Simulation summary

| Formula | Case | Method | Remark | Ionisation energy [eV] |
|---|---|---|---|---|
| BiScSe$_2$Te | atomically thin sheet, two layers, parallel, Te over Sc | LDA | doubtful | 6.39 |
| GaInSe$_2$ | atomically thin sheet, two layers, turned 180°, Se over a hollow | PBE+D3 | doubtful | 5.71 |
| WSe2 | sheet, two layers, turned 180°, Se over a hollow | LDA | - | 5.31 |
| InSe | atomically thin sheet, two layers, turned 180°, Se over In | PBE+D3(BJ) | - | 5.66 |
| Ga$_2$SeTe | atomically thin sheet, two layers, parallel, Te over a hollow | LDA+SOC | doubtful | 5.36 |
| SeTeW | atomically thin sheet, two layers, turned 180°, Se over a hollow | rev-vdW-DF2 | doubtful | 4.30 |
| Cl$_2$Mg | atomically thin sheet, two layers, parallel, Cl over a deeper Cl | PBE+D3(BJ) | - | 8.19 |
| Bi$_2$Se$_2$Te | atomically thin sheet | r²SCAN+D3(BJ) | - | 6.16 |
| BiSSbTe$_2$ | atomically thin sheet, two layers, parallel, Te over Sb | PBE+D3(BJ) | doubtful | 4.90 |
| MoTe2 | sheet, two layers, turned 180°, Te over a hollow | rev-vdW-DF2 | - | 5.11 |
| MoSeTe | atomically thin sheet, two layers, parallel, Se over a hollow | HSE06 | doubtful | 4.43 |
| GaInS$_2$ | atomically thin sheet, two layers, turned 180°, S over a hollow | r²SCAN | doubtful | 6.61 |
| BiSbSeTe$_2$ | atomically thin sheet, two layers, parallel, Te over Bi | PBE+D3(BJ) | doubtful | 5.46 |
| Sb$_2$SeTe$_2$ | atomically thin sheet, two layers, parallel, Te over Sb | PBE+D3(BJ) | doubtful | 5.29 |
| STeW | atomically thin sheet, two layers, parallel, S over W | PBE+D3(BJ) | doubtful | 3.21 |
| S$_2$Zr | atomically thin sheet | SCAN | - | 6.76 |
| Al$_2$SSe | atomically thin sheet | r²SCAN+D4 | - | 6.31 |
| Bi$_2$S$_3$ | atomically thin sheet, two layers, parallel, S over Bi | rev-vdW-DF2 | - | 6.35 |
| GeSb$_2$Se$_4$ | atomically thin sheet | HSE06 | doubtful | 5.93 |
| WS2 | sheet, two layers, turned 180°, S over W | rev-vdW-DF2 | - | 5.56 |
| GaSe | atomically thin sheet | r²SCAN+D3(BJ) | - | 6.06 |
| GeSe | atomically thin sheet, two layers, turned 180°, Ge over a hollow | r²SCAN | doubtful | 5.74 |
| Ge$_2$S$_5$Sb$_2$ | atomically thin sheet, two layers, parallel, S over a deeper S | rev-vdW-DF2 | - | 5.57 |
| BiSbSe$_3$ | atomically thin sheet, two layers, turned 180°, Se over Se | HSE06 | doubtful | 5.86 |
| I$_2$Pb | atomically thin sheet, two layers, parallel, I over Pb | HSEsol | - | 6.93 |
| SnSSe | sheet, two layers, parallel, Se over S | rev-vdW-DF2 | doubtful | 6.56 |
| MoS$_2$ | atomically thin sheet | rev-vdW-DF2 | - | 6.13 |
| In$_2$SSe | atomically thin sheet | PBE+D2 | doubtful | 6.31 |
| SbGaSe2S | sheet, two layers, parallel, Se over S | LDA | doubtful | 5.32 |
| SnS2 | sheet, two layers, parallel, S over Sn | MS2 | - | 7.02 |
| BiSbTe$_3$ | atomically thin sheet, two layers, turned 180°, Te over Sb | HSE06 | doubtful | 5.00 |
| SSeW | atomically thin sheet | LDA | doubtful | 6.01 |